Within DFT (PBEsol), a lone Ag ad-atom on Cu(100) (unreacted with the surface) (remark: the same calculation in r2SCAN+rVV10 missed its lab check) is found to have an E_bind vs. free atom (> 0 if bound) of 2.76 eV.
Within r2SCAN+rVV10//rev-vdW-DF2, loss of one H atom from adsorbed CHNH to the surface, forming CNH* and H*, on Al-terminated CuAl2(001) (θ phase) (remark: the same calculation in rev-vdW-DF2 missed its lab check) is found to have an activation barrier relative to the adsorbed reactant of 1.69 eV.
Within CCSD(T)//ωB97X-D3(BJ), the gas-phase dissociation PhCN → C7H4N (SMILES N#Cc1[c]cccc1) + H (parent molecule: benzonitrile) (remark: not checked against measurements) is found to have a D_0 of 4.87 eV.
an isolated B⁰–Mo⁰ atom pair (lowest-lying state found, measured from the free-atom dissociation limit) was studied in scalar-relativistic ωB97M-V (remark: not checked against measurements), where its pair interaction energy at an interatomic distance of 1.5 Å equals -0.756 eV and its pair interaction energy at an interatomic distance of 1.6 Å equals -1.666 eV.
Within rev-vdW-DF2, the reaction cyclo[C(CH(CH3)2)CHCHC(CH2)CHCH]* → cyclo[C(C(CH3)2)CHCHC(CH2)CHCH]* + H* on Ru(0001) is found to have a d(C–H) at the transition state for the bond being cleaved of 1.43 angstrom, an imaginary frequency of the transition state (magnitude, rigid slab) of 601 cm-1, a Bader charge on the adsorbate in the transition state (net) of -0.48 e and a ZPVE correction to the forward barrier height of -0.11 eV.
Within r2SCAN meta-GGA, a Ga atom (neighbours O at 1.80, 1.81 and 1.91 Å; nearest metal Zn at 2.76 Å; 1.65 Å from the defect) with the most spin in its sphere at an O vacancy (charge +1; the missing O was bonded to 1 Ga and 2 Zn; nearest metals Ga at 1.6 Å, Zn at 1.9 Å, Ga at 3.0 Å, Zn at 3.2 Å and Ga at 3.7 Å) in a-InGaZnO4 (low density, 5.53 g/cc) (remark: not checked against measurements; a learned potential made the glass; this method's Ga and In couplings were 30 to 70% too small in two measured radicals; the isotropic part lacks core polarization; this form is never the stable one in HSE06) is found to have an isotropic average Tr(A)/3 of the ⁶⁹Ga hyperfine tensor of 1260 MHz, a ⁶⁹Ga hyperfine tensor principal component with the smallest absolute value of 1196 MHz, an intermediate-magnitude principal value of the ⁶⁹Ga hyperfine tensor of 1198 MHz and a largest-magnitude principal value of the ⁶⁹Ga hyperfine tensor of 1384 MHz.
Within ωB97M-V/SMD//B3LYP-D4, the aqueous cleavage of the Si-O bond of Si(OH)-O at a corner of the cage Si4O6, whose other corners bear H (a cluster model of SiO2) by HF (1 M etchant, 3 more waters treated explicitly, associative channel) (remark: this method missed its lab check) is found to have an E_elec(RC) rel. to isolated reactants of -27.1 kJ/mol, an electronic energy change from the separated reactants to the first transition state (forming the Si-F bond) of -13.2 kJ/mol, an electronic energy of INT (adduct) relative to infinitely separated reactants of -43.2 kJ/mol, an electronic energy of the second transition state (Si–O bond breaking with hydrogen transfer) with respect to the isolated reactants of -31.8 kJ/mol and a product complex (PC) electronic energy relative to infinitely separated reactants of -114.2 kJ/mol.
H_i in beta-silicon nitride ([defect] = 1×10²⁰ cm⁻³, q = -1, ignoring scattering from mobile carriers) was studied in PBEsol (partly with r2SCAN force constants) + T-matrix and Boltzmann transport (remark: the same calculation in r2SCAN missed its lab check on dopants that give free carriers; the defect's scattering is probably a little low; this method makes the pure crystal's conductivity far too high), where its average phonon-defect scattering rate at 2 THz due to force-constant changes only equals 0.45 ns⁻¹, its average phonon-defect scattering rate at 3 THz due to force-constant changes only equals 3.5 ns⁻¹, its average phonon-defect scattering rate at 4 THz due to force-constant changes only equals 5.6 ns⁻¹, its average phonon-defect scattering rate at 6 THz due to force-constant changes only equals 40 ns⁻¹, its average phonon-defect scattering rate at 8 THz due to force-constant changes only equals 74 ns⁻¹ and its average phonon-defect scattering rate at 12 THz due to force-constant changes only equals 75 ns⁻¹.
Within rev-vdW-DF2, Al–amidinate bond cleavage in Al(CH3CH(CH2)CH3)(Me-amd)* yielding Al(CH3CH(CH2)CH3)* + Me-amd* on RhAl(110) with Al/Rh termination (Me-amd: N,N'-dimethylacetamidinate) (remark: DFT didn't follow the whole path) is found to have a d(Al–N) at the transition state for the bond being cleaved of 2.79 angstrom, an imaginary frequency of the transition state (magnitude, rigid slab) of 60 cm-1, a Bader charge on the adsorbate in the transition state (net) of 0.17 e and a ZPVE correction to the forward barrier height of 0.01 eV.
Within r2SCAN+rVV10, the etch step (*O)3SiBr + HF(g) → (*O)3SiF + HBr(g) (HF replacing Br) on α-cristobalite SiO2(101) surface with 4.9 single silanols/nm² (1.63 nm² slab model) is found to have a length of the new silicon–fluorine bond in the reaction product of 1.58 angstrom.
The reaction MoO2Cl2 → MoOCl2* + O* at a full inhibitor layer of butylamine (bound by BuNH2 → C4H10N* + ½ H2; 5.9 per nm²), less one molecule per cell, on bare Mo(110) surface (surface cell area 1.54 nm², p = 10 Pa) was studied in transition-state theory on rev-vdW-DF2//r2SCAN+rVV10 (remark: not checked against measurements; from a constrained structure, not a true saddle; the top may be a constrained point on the way into the layer; with estimated vibrations), where its log10 of the reaction probability at 400 °C equals -1.9.
The reaction Si-H* + SiMe3(NMe2) → Si-SiMe3* + HNMe2 (SiMe3(NMe2) = (dimethylamino)trimethylsilane) on H-terminated Si0.5Ge0.5(100)-(2×1) (one H per dimer atom) (slab cell with a surface area of 1.22 nm²) was studied in r2SCAN+rVV10 (remark: not checked against measurements; one random arrangement of the alloy), where its energy of the adsorbed products relative to the separated reactants equals -0.21 eV, its reaction energy between isolated reactants and isolated products equals 0.09 eV and its desorption energy E_des of the gas-phase product equals 0.30 eV.
An O atom (bonded to 2 Ga and 2 Zn; 3.89 Å from the defect) at an O vacancy (charge +2; the missing O was bonded to 2 Ga and 2 Zn; nearest metals Ga at 1.8 Å, Zn at 2.3 Å, Zn at 2.6 Å, Ga at 2.6 Å and Zn at 3.0 Å) in a-GaZnO (Ga:Zn = 2:1) was studied in HSE06 on r2SCAN geometries (remark: such values missed their lab check; a learned potential made the glass; includes a lasting rearrangement of the glass; the sign means little, as η is near 1), where its NQCC C_Q for ¹⁷O equals -2.54 MHz.
The reaction H* + H* → H2(g) (recombinative desorption) at neighbouring atoms of two dimers in one row (Si-H and Si-H) on otherwise bare Si(001)-(2×1) with one Ga atom immediately beneath the site (lateral cell area of 2.36 nm²) was studied in transition-state theory on r2SCAN+rVV10 (remark: this method missed its lab check on barriers; a bare dimer is flat rather than buckled in some state), where its log k (base 10, s⁻¹), 400 °C equals -1.7, its log k (base 10, s⁻¹), 600 °C equals 2.0, its log k (base 10, s⁻¹), 800 °C equals 4.3 and its log k (base 10, s⁻¹), 1000 °C equals 5.9.
Within r2SCAN ΔSCF on r2SCAN+rVV10 geometries, an O atom (in C2H3O2; bonded to C; accepting 3 H bonds from O) of reacted acetic acid (split into C2H3O2 (on Hf) and H (on O)) on hydroxylated (-111) facet of m-HfO2 bearing 2.3 terminal and 2.3 bridging OH groups plus 2.3 adsorbed H2O per nm² (areal coverage of 0.76 per square nanometer) (remark: not checked against measurements; other products may be lower) is found to have an O 1s core-level shift (CLS) from the line of O bound to C in gas-phase AcOH of -1.51 eV, an initial-state component of the O 1s binding energy shift with respect to O bound to C in gaseous AcOH of 0.23 eV and a final-state relaxation contribution to the O 1s chemical shift from oxygen bonded to carbon in the free AcOH molecule of -1.74 eV.
rutile TiO2 with 2 Al for Ti and 2 Cl for O in 8 formula units (lowest arrangement found, stress-free, space group Cm, the ideal rutile cell's axes a ≤ b) was studied in DFT (PBEsol) (remark: not checked against measurements), where its length of lattice vector a equals 4.832 angstrom, its lattice parameter b equals 4.832 angstrom, its lattice constant c equals 2.947 angstrom, its formula-unit volume equals 34.02 Å^3 and its maximum deviation of the cell angles from 90° equals 8.6 °.